Al1 P1 Si1 (P3m1) | DFT-PBEsol | calculated band gap 0.9 eV
In4 N1 Te3 (Pm-3m) | DFT (LDA) (remark: doubtful: it includes the strain energy of another functional's geometry) | E_form 0.3 eV per atom
Au2TiF6 (P-31m) | AM05 (remark: without LO-TO splitting) | ω_max(Γ) 580 cm⁻¹
L12 Co3Pt | DFT-PBEsol | θ_D^el 429.4 K
As2 Pd1 (C2/c) | PET-MAD-S 1.6 (machine-learned potential) (remark: without LO-TO splitting) | ω_max(Γ) 254 cm⁻¹
Cd1 O6 Pb2 Zn3 (C2) | hybrid DFT (HSE06) | calculated direct gap E_g,dir 2.757 eV
ordered BeS0.5Se0.5 (I-42d), P = 4 GPa | LDA (VWN) | calculated band gap 2.6 eV
N3 Nb2 Ta1 (P6_3mc) | DFT-PBEsol | DOS within ~0.4 eV of E_F 0.327 states/eV per atom